Formula & Symmetry & Theory & Optical reflectivity R at 450 nm [%] & Optical reflectivity R at 550 nm [%] & Optical reflectivity R at 633 nm [%] & Optical reflectivity R at 650 nm [%] \\
\hline
Ba$_{2}$Ni$_{3}$Ga$_{5}$ & Ibam, orthorhombic & r2SCAN & 45 & 50 & 56 & 57 \\
Nb$_{3}$CuN & Cmcm, orthorhombic & r2SCAN & 53 & 56 & 57 & 57 \\
Lu$_{2}$Ir$_{3}$Si$_{5}$ & Ibam, orthorhombic & r2SCAN & 38 & 38 & 44 & 45 \\
BaSr$_{2}$CaPt & P4/mmm, tetragonal & r2SCAN & 28 & 64 & 67 & 66 \\
Y$_{3}$Mg$_{3}$Ir$_{2}$Ag & P$\bar{6}$2m, hexagonal & r2SCAN & 58 & 59 & 58 & 60 \\
Zr$_{2}$Ti$_{2}$In & I4/mmm, tetragonal & r2SCAN & 51 & 57 & 55 & 56 \\
BaSrAs2 & Cm & r2SCAN+rVV10 & 33 & 31 & 30 & 30 \\
Th2Tl & I4/mcm & r2SCAN & 66 & 69 & 67 & 66 \\
TaNbW14 & Cmmm & r2SCAN & 52 & 54 & 58 & 59 \\
Zr2NiPd & Amm2 & r2SCAN & 49 & 51 & 53 & 54 \\
ZrIn$_{5}$ & P4/mmm, tetragonal & r2SCAN & 78 & 75 & 72 & 73 \\
Ag$_{4}$In & Fdd2, orthorhombic & r2SCAN & 72 & 76 & 74 & 74 \\